Computed values

Formula  Case  Theory  Shortest Zr-Nb distance [Å]  Sheet distortion energy (E_dist) [eV]
one Zr atom on free-standing monolayer 1H-MoS2 with Nb in place of one Mo  at the transition state for passing through  r2SCAN+rVV10  2.88  7.85